Y<sub>3</sub>Pd<sub>2</sub> (111) in P4/mbm, tetragonal was studied in r2SCAN meta-GGA, where its electron work function equals 3.46 eV. Within DFT (PBEsol), Sc<sub>4</sub>TaC<sub>4</sub> in C2/m, monoclinic is found to have a heat of formation of -0.60 eV atom⁻¹. 1T-vanadium disulfide was studied in r2SCAN+rVV10 (remark: the magnetic order is undecided), where its largest atomic magnetic moment equals 1.04 μB, its μ_0M_s equals 0.22 T, its modulus of the electron spin polarization P(E<sub>F</sub>) equals 63 % and its ferromagnetic stabilization energy relative to the lowest competing magnetic order equals 3 meV per magnetic atom. Within r2SCAN meta-GGA, Ag<sub>2</sub>Hg<sub>2</sub>SiSe<sub>3</sub>S<sub>2</sub> in Cc, monoclinic is found to have a mass density of 6.26 g cm⁻³, an energy relative to competing phases of 43 meV/atom and an atomization energy per atom of 2.81 eV atom⁻¹. Zr4InC3 in P63/mmc was studied in r2SCAN meta-GGA, where its bulk modulus B<sub>0</sub> equals 160 GPa. PbZn<sub>31</sub>Te<sub>32</sub> in P-4m2, tetragonal was studied in HSE06 hybrid DFT, where its computed electronic band gap E<sub>g</sub> with SOC included equals 1.09 eV. wurtzite-derived Mg2SbN3 in Cmc21 was studied in r2SCAN+rVV10, where its bulk modulus B<sub>0</sub> equals 127 GPa. Within r2SCAN meta-GGA, NaSr5GeSe5 in Amm2 is found to have a magnetic moment per atom of 0.00 μB per atom. Within r2SCAN meta-GGA, Tl<sub>2</sub>Hf<sub>7</sub>N<sub>6</sub> in P-3m1, trigonal is found to have a heat of formation of -1.48 eV atom⁻¹. Ca7Y8Mn8GeNb8O48 in P1 was studied in r2SCAN meta-GGA, where its bulk modulus B<sub>0</sub> equals 152 GPa. Within DFT (PBEsol), antiperovskite La<sub>3</sub>InN in Pm-3m, cubic is found to have a mass density of 6.98 g cm⁻³, an energy relative to competing phases of -61 meV/atom and a total DOS at the Fermi energy of 0.51 per eV per atom. As measured, it has a density of 6.821 g/cm³ (cubic, calculated from X-ray lattice parameter). Ir<sub>4</sub>GaB<sub>3</sub> in Pmmm, orthorhombic (spin-paired calculation) was studied in r2SCAN meta-GGA, where its V/N equals 12.1 Å3/atom. BaRhPdInPb (111) in P4/nmm, tetragonal was studied in r2SCAN meta-GGA, where its electron work function equals 3.42 eV. MnAuB (150) in Cmcm, orthorhombic was studied in r2SCAN meta-GGA, where its electron work function equals 4.82 eV. Within HSE06 hybrid DFT, K<sub>2</sub>CuCrF<sub>6</sub> in Fm-3m, cubic is found to have a heat of formation of -2.67 eV atom⁻¹. Within r2SCAN meta-GGA, HfCuSi in Pnma, orthorhombic is found to have a V/N of 15.0 Å3/atom.